Simulation summary

1. SrYSc4Ga2Si2S2 (space group Cmcm): DFT-r2SCAN (remark: the magnetic order is undecided) site magnetic moment (max.) 0.06 μ_B, volume magnetization μ_0M 0.01 T, absolute value of the spin polarization at E_F 1 %
2. Zn2GeSiP4 (space group #82): r2SCAN+rVV10 density ρ 3.84 g/cm^3, E_hull (compound itself excluded from the hull) 0 meV per atom, cohesive energy of the solid 3.64 eV per atom
3. As2TeSe2 (space group #12): r2SCAN+rVV10 bulk modulus K 27 GPa
4. NiPt3Si (space group #51): DFT-r2SCAN (remark: the magnetic order is undecided) site magnetic moment (max.) 0.29 μ_B, volume magnetization μ_0M 0.05 T, absolute value of the spin polarization at E_F 17 %, energy of the lowest non-ferromagnetic order relative to the ferromagnetic state -1 meV per magnetic atom
5. Y3NiSb3 (space group #156): DFT-r2SCAN modulus of rigidity (G) 45 GPa, tensile modulus 113 GPa
6. YAl(BO3)2 (space group #148): DFT-HSE06 heat of formation -3.04 eV per atom
7. Ti2Cr2AlC3 MAX phase: DFT-r2SCAN site magnetic moment (max.) 1.75 μ_B, volume magnetization μ_0M 0.00 T, absolute value of the spin polarization at E_F 0.00 %, energy of the lowest non-ferromagnetic order relative to the ferromagnetic state -20 meV per magnetic atom
8. Sr2FeCrO8 (space group #2): DFT-r2SCAN atomic volume 14.2 Å^3/atom
9. Ni16Si31B (space group I-43m): DFT-r2SCAN density ρ 4.92 g/cm^3, E_hull (compound itself excluded from the hull) 27 meV per atom, cohesive energy of the solid 5.02 eV per atom, D(E_F) 0.25 per eV per atom
10. Li2MnSiO4 (space group Pmn21): r2SCAN+U magnetic moment per atom 0.00 μ_B/atom
11. yttrium carbodiimide (Y2(CN2)3) (space group #167): DFT-r2SCAN atomic volume 16.3 Å^3/atom
12. Hf3Ni2Ge3 (space group #63): DFT-r2SCAN bulk modulus K 167 GPa